Calculations on calcium dichloride (P4_2/mnm, no. 136) (at p = 6 GPa) with SCAN yield a directional harmonic mean hole mass ⟨1/mh*⟩⁻¹ of 1.810 m_0.
Calculations on MgO6Sn2Zn (R3, no. 146) (at p = 6 GPa) with GGA-PBEsol yield a directional harmonic mean hole mass ⟨1/mh*⟩⁻¹ of 1.937 m_0.